LAK on r²SCAN geometries run on InN:Se (P6₃mc) with [Se] = 8.9×10²⁰ cm⁻³ (2.78% of N sites), periodic array of neutral dopants, at the undoped r2SCAN lattice, no spin-orbit coupling (remark: not checked against measurements) finished: ΔE_V on doping (host-core aligned) = -0.034 eV, remaining spectral weight at the top of the valence band = 97 %, Se-projected weight of the valence-band edge = 1.2 %, change in CBM energy due to doping, with the host atom cores as reference = -0.008 eV, spectral weight retained by the conduction band edge = 98 %, CBM weight on Se = 0.8 %
TASK on r²SCAN+rVV10 geometries run on S-doped 2H-MoSe2 (P63/mmc) with 1% of Se sites substituted (3.2×10²⁰ cm⁻³), bulk layered crystal, periodic array of neutral dopants, at the undoped r2SCAN+rVV10 lattice, no spin-orbit coupling (remark: not checked against measurements) finished: ΔE_V on doping (host-core aligned) = 0.004 eV, remaining spectral weight at the top of the valence band = 100 %, S-projected weight of the valence-band edge = 0.3 %, change in CBM energy due to doping, with the host atom cores as reference = 0.005 eV, spectral weight retained by the conduction band edge = 100 %, CBM weight on S = 0.2 %
LAK on r²SCAN geometries run on AlSb (F-43m) with C on 6.25% of the Sb sites (1.1×10²¹ cm⁻³), periodic array of neutral dopants, at the undoped r2SCAN+rVV10 lattice, no spin-orbit coupling (remark: not checked against measurements) finished: ΔE_V on doping (host-core aligned) = 0.107 eV, remaining spectral weight at the top of the valence band = 91 %, C-projected weight of the valence-band edge = 1.8 %, change in CBM energy due to doping, with the host atom cores as reference = 0.014 eV, spectral weight retained by the conduction band edge = 87 %, CBM weight on C = 4.6 %
r²SCAN on r²SCAN+rVV10 geometries run on 2H-MoSe2 (P63/mmc) containing 2.0×10²¹ cm⁻³ substitutional O_Se defects (6.25% of Se sites), bulk layered crystal, periodic array of neutral dopants, at the undoped r2SCAN+rVV10 lattice, no spin-orbit coupling (remark: not checked against measurements) finished: ΔE_V on doping (host-core aligned) = 0.167 eV, remaining spectral weight at the top of the valence band = 82 %, O-projected weight of the valence-band edge = 8.4 %, change in CBM energy due to doping, with the host atom cores as reference = 0.113 eV, spectral weight retained by the conduction band edge = 85 %, CBM weight on O = 1.2 %
LAK on r²SCAN geometries run on cubic SrTiO3 (Pm-3m) with La on 3.7% of the Sr sites (6.2×10²⁰ cm⁻³), periodic array of neutral dopants, at the undoped r2SCAN lattice, no spin-orbit coupling (remark: not checked against measurements; forms that distort the whole host were lower) finished: ΔE_V on doping (host-core aligned) = -0.036 eV, remaining spectral weight at the top of the valence band = 100 %, La-projected weight of the valence-band edge = 0.1 %, change in CBM energy due to doping, with the host atom cores as reference = 0.035 eV, spectral weight retained by the conduction band edge = 100 %, CBM weight on La = 0.1 %
LAK on r²SCAN geometries run on AlSb (F-43m) with Be on 6.25% of the Al sites (1.1×10²¹ cm⁻³), periodic array of neutral dopants, at the undoped r2SCAN+rVV10 lattice, no spin-orbit coupling (remark: not checked against measurements) finished: ΔE_V on doping (host-core aligned) = 0.134 eV, remaining spectral weight at the top of the valence band = 99 %, Be-projected weight of the valence-band edge = 1.3 %, change in CBM energy due to doping, with the host atom cores as reference = 0.100 eV, spectral weight retained by the conduction band edge = 99 %, CBM weight on Be = 1.2 %
LAK on r²SCAN geometries run on Mg-doped Ge (Fd-3m, 3.4×10²⁰ cm⁻³, 0.781 at.% substitutional Mg), periodic array of neutral dopants, at the undoped r2SCAN lattice, no spin-orbit coupling, conduction band edge taken at L (remark: not checked against measurements) finished: ΔE_V on doping (host-core aligned) = 0.154 eV, remaining spectral weight at the top of the valence band = 80 %, Mg-projected weight of the valence-band edge = 1.4 %, change in CBM energy due to doping, with the host atom cores as reference = 0.037 eV, spectral weight retained by the conduction band edge = 95 %, CBM weight on Mg = 0.0 %
TASK on r²SCAN geometries run on GaAs (F-43m) with Sn on 6.25% of the As sites (1.4×10²¹ cm⁻³), periodic array of neutral dopants, at the undoped r2SCAN lattice, no spin-orbit coupling (remark: not checked against measurements) finished: ΔE_V on doping (host-core aligned) = 0.397 eV, remaining spectral weight at the top of the valence band = 80 %, Sn-projected weight of the valence-band edge = 16 %, change in CBM energy due to doping, with the host atom cores as reference = 0.178 eV, spectral weight retained by the conduction band edge = 90 %, CBM weight on Sn = 1.1 %
HSE06 on r²SCAN geometries run on AlP (F-43m) with Sn on 3.12% of the Al sites (7.6×10²⁰ cm⁻³), periodic array of neutral dopants, at the undoped r2SCAN lattice, no spin-orbit coupling (remark: not checked against measurements) finished: ΔE_V on doping (host-core aligned) = -0.036 eV, remaining spectral weight at the top of the valence band = 99 %, Sn-projected weight of the valence-band edge = 0.9 %, change in CBM energy due to doping, with the host atom cores as reference = -0.074 eV, spectral weight retained by the conduction band edge = 99 %, CBM weight on Sn = 4.6 %
LAK on r²SCAN+rVV10 geometries run on Ru-doped 2H-MoSe2 (P63/mmc) with 4.17% of Mo sites substituted (6.7×10²⁰ cm⁻³), bulk layered crystal, periodic array of neutral dopants, at the undoped r2SCAN+rVV10 lattice, site symmetry mm2, no spin-orbit coupling (remark: not checked against measurements; another form is close in energy, and other methods may prefer it) finished: ΔE_V on doping (host-core aligned) = -0.084 eV, remaining spectral weight at the top of the valence band = 84 %, Ru-projected weight of the valence-band edge = 5.3 %, change in CBM energy due to doping, with the host atom cores as reference = -0.011 eV, spectral weight retained by the conduction band edge = 68 %, CBM weight on Ru = 3.1 %
LAK on r²SCAN geometries run on Zn2SnO4 (P4122) with 25% of the Sn sites occupied by Hf (3.1×10²¹ cm⁻³), periodic array of neutral dopants, at the undoped r2SCAN lattice, no spin-orbit coupling (remark: not checked against measurements) finished: ΔE_V on doping (host-core aligned) = -0.019 eV, remaining spectral weight at the top of the valence band = 98 %, Hf-projected weight of the valence-band edge = 0.3 %, change in CBM energy due to doping, with the host atom cores as reference = 0.281 eV, spectral weight retained by the conduction band edge = 93 %, CBM weight on Hf = 1.8 %
HSE06 on r²SCAN geometries run on bulk GaAs (F-43m) in which Hf substitutes for 6.25% of the Ga (N_Hf = 1.4×10²¹ cm⁻³), periodic array of neutral dopants, at the undoped r2SCAN lattice, no spin-orbit coupling (remark: not checked against measurements) finished: ΔE_V on doping (host-core aligned) = -0.222 eV, remaining spectral weight at the top of the valence band = 90 %, Hf-projected weight of the valence-band edge = 5.1 %, VBM exchange splitting ΔE_ex (minority − majority) = 0.019 eV, change in CBM energy due to doping, with the host atom cores as reference = 0.117 eV, spectral weight retained by the conduction band edge = 90 %
HSE06 on r²SCAN geometries run on iodine-doped ZnSe (F-43m) with a dopant concentration of 6.9×10²⁰ atoms/cm³ (3.12% of the selenium replaced), periodic array of neutral dopants, at the undoped r2SCAN lattice, no spin-orbit coupling (remark: not checked against measurements) finished: ΔE_V on doping (host-core aligned) = -0.053 eV, remaining spectral weight at the top of the valence band = 98 %, I-projected weight of the valence-band edge = 1.6 %, change in CBM energy due to doping, with the host atom cores as reference = -0.089 eV, spectral weight retained by the conduction band edge = 99 %, CBM weight on I = 1.0 %
TASK on r²SCAN geometries run on Be-doped Si (Fd-3m, 3.9×10²⁰ cm⁻³, 0.781 at.% substitutional Be), periodic array of neutral dopants, at the undoped r2SCAN lattice, no spin-orbit coupling (remark: not checked against measurements) finished: ΔE_V on doping (host-core aligned) = 0.160 eV, remaining spectral weight at the top of the valence band = 87 %, Be-projected weight of the valence-band edge = 4.2 %, change in CBM energy due to doping, with the host atom cores as reference = 0.053 eV, spectral weight retained by the conduction band edge = 99 %, CBM weight on Be = 0.2 %
HSE06 on r²SCAN geometries run on lead-doped Si3Ge (P-4m2) with [Pb_Ge] = 1.5×10²¹ cm⁻³ (12.5% of that sublattice), ordered alloy, periodic array of neutral dopants, at the undoped r2SCAN lattice, no spin-orbit coupling (remark: not checked against measurements) finished: ΔE_V on doping (host-core aligned) = 0.106 eV, remaining spectral weight at the top of the valence band = 94 %, Pb-projected weight of the valence-band edge = 7.8 %, change in CBM energy due to doping, with the host atom cores as reference = -0.111 eV, spectral weight retained by the conduction band edge = 92 %, CBM weight on Pb = 9.9 %
HSE06 on r²SCAN geometries run on β-phase Ga2O3 (C2/m) at a doping level of 1.6×10²¹ cm⁻³ (P substituting for 4.17% of the Ga atoms), periodic array of neutral dopants, site beside 4 O, at the undoped r2SCAN lattice, site symmetry m, no spin-orbit coupling (remark: not checked against measurements; another form is close in energy, and other methods may prefer it) finished: ΔE_V on doping (host-core aligned) = 0.012 eV, remaining spectral weight at the top of the valence band = 78 %, P-projected weight of the valence-band edge = 0.2 %